Q: What does DFT (PBEsol) give for trigonal Ge$_{2}$Si$_{3}$C$_{3}$Sn$_{2}$ in #156?
A: The mean density of states in a window of roughly ±0.4 eV centred on E$_{F}$ is 0.095 states/eV per atom.

Q: What does DFT (PBEsol) give for neutral V$_\text{Sb}$ (site 2 of 5) in triclinic In$_{2}$Ga$_{3}$Sb$_{5}$ in #1 (30-atom cell, μ$_{i}$ = μ$_{i}$(pure element)) (remark: doubtful: it includes the strain energy of another functional's geometry)?
A: The ΔE$_{f}$ is 1.87 eV.

Task: estimate the DFT (PBE) result for rhombohedral TiHfCN in #160 (remark: doubtful: it includes the strain energy of another functional's geometry).
Answer: formation energy -1.34 eV per atom

Task: estimate the LDA (VWN) result for the (110) surface of CsCl-type BeCo (thickness t = 14.5 Å).
Answer: magnetic moment 0.22 μB/atom

Task: estimate the DFT (PBEsol) result for the (11$\bar{2}$0) surface of trigonal YAl$_{3}$N$_{4}$ in #156 (thickness t = 8.2 Å) (remark: doubtful: it includes the strain energy of another functional's geometry).
Answer: surface energy 1.25 J m-2

Q: What does DFT (PBEsol) give for the (100) surface of orthorhombic InGa$_{2}$Al$_{2}$P$_{5}$ in #44 (thickness t = 3.9 Å)?
A: The CBM depth below vacuum is 3.76 eV.

Task: estimate the DFT-LDA result for the (100) surface of Li3PS2Se2 in P-421m (15.4 Å film).
Answer: ionization potential 5.88 eV

Q: What does SevenNet-l3i5 (machine-learned potential) give for rhombohedral Ti$_{8}$C$_{5}$ in #166?
A: The volume is 12.5 Å^3/atom.